ωB97M-V//ωB97X-D3(BJ) predicts that Cl atom loss from gas-phase SiFClBr2⁻ to give SiFBr2⁻ (remark: not checked against measurements) has a dissociation energy at 0 K of 2.65 eV.
RPBE//rev-vdW-DF2 gives the reaction Zn(C2H5)(acac)* → Zn(acac)* + C2H5* on Ni(111) (acac: acetylacetonate) (remark: no saddle, as the path falls straight to the products; the reactant is unbound in this method, so this means little) an energy of the proposed path's top above the adsorbed reactant of 0.51 eV.
LAK on r²SCAN geometries predicts that an O atom (bonded to 3 In and 1 Zn; 3.52 Å from the defect) at an O vacancy holding two H (charge +2; as one H on metal and a hydroxyl; the missing O was bonded to 4 In; nearest metals In at 2.0 Å, In at 2.1 Å, In at 2.4 Å, In at 2.6 Å and In at 3.5 Å) in amorphous In-Zn oxide (In:Zn = 1:1) (remark: such values missed their lab check; a learned potential made the glass) has a quadrupole coupling C_Q of ¹⁷O of 2.47 MHz.
RPBE//rev-vdW-DF2 predicts that the reaction C2* → 2 C* on Si-terminated hexagonal MoSi2(10-11) (remark: not checked against measurements) has a reaction energy (each species adsorbed separately) of -0.62 eV.
HSE06 on r²SCAN+rVV10 geometries predicts that polar orthorhombic (Pca21) HfO2 ((011) film at -2% biaxial strain, uniform polarization reversal through the tetragonal structure) (remark: not checked against measurements) has a switching barrier of 67.1 meV per formula unit.
scalar-relativistic r²SCAN gives an isolated pair of neutral O and Cl atoms (lowest electronic state found) a highest occupied orbital energy (0.1 Å apart) of -2.96 eV, a highest occupied orbital energy (0.125 Å apart) of -3.10 eV, a highest occupied orbital energy (0.15 Å apart) of -3.32 eV, a highest occupied orbital energy (0.2 Å apart) of -3.73 eV, a highest occupied orbital energy (0.25 Å apart) of -3.95 eV and a highest occupied orbital energy (0.3 Å apart) of -4.00 eV.
HSE06 on r²SCAN geometries gives a Ga atom (bonded to 4 O; 2.69 Å from the defect) at an O vacancy holding two H (charge +2; as one H on metal and a hydroxyl; the missing O was bonded to 2 In and 2 Zn; nearest metals In at 2.0 Å, Zn at 2.2 Å, In at 2.4 Å, Zn at 2.7 Å and Zn at 3.1 Å) in amorphous In-Ga-Zn oxide (In:Ga:Zn = 3:1:1) (remark: such values missed their lab check; a learned potential made the glass) a quadrupole coupling C_Q of ⁷¹Ga of 18.8 MHz.
RPBE ΔSCF on r²SCAN+rVV10 geometries gives an O atom (bonded to H and C) of gaseous methanol (MeOH) (isolated molecule) a core-level O 1s binding energy (from the vacuum level, calibrated to one measured line) of 539.09 eV and a core-level O 1s binding-energy shift (relative to O bonded to 2 H in gaseous H2O) of -0.81 eV.
r²SCAN on r²SCAN+rVV10 geometries predicts that one Ne atom in hydrogenated amorphous carbon (a-C:H, 36 at.% H, C96H54 cell) (at one cell's lowest site, centred 2.71 Å from the nearest atom of the undisturbed glass, closest contact Ne to H 2.72 Å) (remark: not checked against measurements; the glass is a bond-switching model) has a solution energy (from the free gas, negative if bound) of -0.05 eV.
DFT-LDA gives the AbA-BaB-AbA polytype of 3-layer WS2 (sites lettered from the bottom, anions in capitals) (remark: not checked against measurements) a spacing between the facing atomic planes of layers 1 and 2 (from the bottom) of 2.950 Å and a spacing between the facing atomic planes of layers 2 and 3 (from the bottom) of 2.950 Å.
r²SCAN+rVV10 predicts that the reaction BuSH → SH* + C4H9* (BuSH = butanethiol) on bare Cu(110) (1.08 nm² cell) has a Bader charge of the reacting C atom at the transition state of -0.12 e and a Bader charge of the reacting S atom at the transition state of -0.20 e.
RPBE predicts that tantalum metal (#229) (in tension along [221], other stresses relaxed) (remark: past the first instability in r2SCAN) has a true tensile stress (at 22.5% tensile strain) of 21.9 GPa, a true tensile stress (at 25% tensile strain) of 23.2 GPa, a true tensile stress (at 27.5% tensile strain) of 24.1 GPa, a true tensile stress (at 30% tensile strain) of 24.3 GPa, a true tensile stress (at 32.5% tensile strain) of 23.9 GPa and a true tensile stress (at 35% tensile strain) of 22.7 GPa.
transition-state theory with Eckart tunneling on r²SCAN-D4//ωB97X-D3(BJ) predicts that the gas-phase abstraction Ru(cymene)(tmm) + H → Ru(cyclo[C(C(CH3)2)CHCHC(CH3)CHCH])(tmm) + H2 (cymene: p-cymene, tmm: trimethylenemethane) (remark: not checked against measurements) has a log10 of the rate constant in cm³ molecule⁻¹ s⁻¹ (100 °C, high-pressure limit) of -9.1, a log10 of the rate constant in cm³ molecule⁻¹ s⁻¹ (200 °C, high-pressure limit) of -9.3, a log10 of the rate constant in cm³ molecule⁻¹ s⁻¹ (300 °C, high-pressure limit) of -9.5 and a log10 of the rate constant in cm³ molecule⁻¹ s⁻¹ (400 °C, high-pressure limit) of -9.6.
CCSD(T)//ωB97X-D3(BJ) gives the gas-phase ion-pair formation e⁻ + Ga(allyl)Me2 → GaMe2⁺ + allyl⁻ + e⁻ (remark: not checked against measurements) a thermochemical threshold energy at 0 K of 8.13 eV.
r2SCAN meta-GGA predicts that a C atom occupying a Si lattice site complexed with a H interstitial defect in beta-silicon nitride (net spin 1 μB at charge -2 and 0 μB at charge -3, in a metastable form at charge -3) (remark: it has rearranged away from the named sites; one charge is never the lowest (negative U); the carrier changes its orbital on the way; such barriers missed their lab check, and real ones can be far lower) has a classical capture barrier from the configuration-coordinate curves (electron capture at charge -2) of 0.07 eV, a Marcus capture barrier (electron capture at charge -2) of 0.04 eV and a Marcus capture barrier (hole capture at charge -3) of 0.55 eV.
LAK on r²SCAN geometries gives an O atom (bonded to 3 Ga at 1.87 to 1.96 Å) in amorphous Ga-Zn oxide (Ga:Zn = 1:2) (defect-free, quenched sample 1) (remark: such values missed their lab check; a learned potential made the glass) a quadrupole coupling C_Q of ¹⁷O of 5.67 MHz.
r2SCAN meta-GGA predicts that Nb segregated to the Σ3(110) twist grain boundary of bcc Mo (substituting on the most compressed Mo site, one solute atom per 0.84 nm²) (remark: this method missed its lab check) has a segregation energy from a substitutional site in bulk Mo (negative if bound) of 0.08 eV.
r2SCAN meta-GGA predicts that wz-Zn0.67Mg0.33O with Ti and compensating vacancies on 2.08% and 2.08% of the cation lattice sites, respectively (stress-free, one quasi-random Zn30Mg16TiO48 cell, lowest unconstrained path found for polarization reversal in 48 formula units) (remark: not checked against measurements) has a switching barrier of 34.4 meV per formula unit.
HSE06 on r²SCAN geometries predicts that a Zn atom (bonded to 5 O; 2.84 Å from the defect) at interstitial H (charge -1; as H on metal; nearest metals Zn at 1.6 Å, Ga at 2.0 Å, Zn at 2.2 Å, Zn at 2.8 Å and Ga at 2.9 Å) in a-InGaZnO4 obtained at a quenching rate of 3 K ps⁻¹ (remark: such values missed their lab check; a learned potential made the glass; usually not the lowest form at this charge) has a quadrupole coupling C_Q of ⁶⁷Zn of 17.2 MHz.
r²SCAN ΔSCF on HSE06 geometries gives an O atom (bonded to 2 Si at 1.63 to 1.64 Å with an angle of 155°; 2.6 Å from the defect's centre; 5.4 Å into the amorphous SiO2 from the interface at the Si face (0001) of 4H-SiC) at an O vacancy (charge 0; 4.6 Å into the amorphous SiO2 from the interface at the Si face (0001) of 4H-SiC) in a stack of SiO2/4H-SiC structure (polar faces) after nitridation (remark: atoms' shifts narrowly missed their lab check; one small model of the interface) a core-level O 1s binding-energy shift (relative to the same atom without the defect) of -0.29 eV.
ωB97M-V/SMD//B3LYP-D4 predicts that water attack on cluster-modeled GaAs (GaCl2(H2O)-AsH2) with Ga-As bond rupture in aqueous solution (3 further explicit waters, in pure water, hydrolysis) (remark: this method missed its lab check; the change with temperature is unreliable; the metal has fewer neighbors than in many solids, so may react far more easily than its film; the metal may hold too few waters; ωB97M-V's barriers on metals are below measured ones) has a Gibbs energy barrier at 80 °C (largest rise from the reactants or any minimum reached first) of 75.6 kJ/mol, a log10 of the Eyring rate per bond in s⁻¹ (80 °C, in pure water) of 1.7, a Gibbs energy barrier at 160 °C (largest rise from the reactants or any minimum reached first) of 89.8 kJ/mol and a log10 of the Eyring rate per bond in s⁻¹ (160 °C, in pure water) of 2.1.
r²SCAN+rVV10 gives wurtzite AlN with 16.7% La on the cation sublattice ((0001) film at -1% biaxial strain, one quasi-random Al40La8N48 cell) (remark: not checked against measurements) a lattice constant a of 3.213 Å and a lattice constant c of 5.227 Å.
ωB97M-V//r²SCAN+rVV10 gives the reaction Ca* + 2 F* + 2 HCl(g) → Ca vacancy + CaCl2(g) + 2 HF(g) at a top Ca atom (originally bonded to 7 F) on CaF2(111) (1.52 nm² cell) (remark: r2SCAN+rVV10 missed its lab check on which materials etch) an overall reaction energy per atom removed of 6.12 eV.
RPBE//rev-vdW-DF2 predicts that an adlayer of CO on Si-terminated IrSi(011) (axes b < a < c) (1.57 nm² cell) (remark: not checked against measurements; lies above a mixture of thinner and denser layers in rev-vdW-DF2) has a mean adsorption energy per adsorbate (negative if bound) (6.4 per nm²) of -0.88 eV and a mean adsorption energy per adsorbate (negative if bound) (7.6 per nm²) of -0.76 eV.